Calculations on MoO$_2$(100) [P2$_1$/c] grown on Si$_2$N$_2$O(010) [Cmc2$_1$], lattice match 3 with r2SCAN+rVV10 yield a shortest distance across of 1.66 Å and an interface dipole of -1.57 eV.
Calculations on TiSi on amorphous Al2O3 with r2SCAN meta-GGA (remark: a learned potential made the glass) yield a work function of the parted electrode of 3.78 eV and a unrelaxed work of separation of 1.76 J/m².
Calculations on Sr$_2$Sn(001) [Pnma] grown on Si(100) [Fd$\bar{3}$m] with r2SCAN+rVV10 yield a work of separation of 1.58 J/m², a shortest distance across of 2.70 Å and an interface dipole of -1.98 eV.
With r2SCAN+rVV10, we obtain for Er(0001) [P6$_3$/mmc] grown on SrS(100) [Fm$\bar{3}$m] a shortest distance across of 2.75 Å and an interface dipole of 1.37 eV.
Calculations on Sn$_2$S$_3$(001) [Pnma] grown on GeSb$_2$Te$_4$(0001) [R$\bar{3}$m] with r2SCAN+rVV10 yield a work of separation of 0.248 J/m², a shortest distance across of 3.55 Å and an interface dipole of 0.199 eV.
Calculations on the BaCu$_2$S$_2$(101) [Pnma]/InSe(0001) [P$\bar{6}$m2] heterojunction with r2SCAN+rVV10 with HSE06 band edges yield a valence offset (film less substrate) of 0.724 eV and a conduction offset (film less substrate) of 1.65 eV.
Calculations on Fm-3m CaS(100) on P63/mmc MoSe2(0001) with r2SCAN+rVV10 yield a work of separation of 0.349 J/m², a shortest distance across of 3.58 Å and an interface dipole of -0.0933 eV.
Calculations on HgCdTe$_2$(100) [P$\bar{4}$m2] [zincblende (110)] grown on NdPO$_4$(001) [P2$_1$/c] with r2SCAN+rVV10 yield a work of separation of 0.546 J/m², a shortest distance across of 2.35 Å and an interface dipole of 0.153 eV.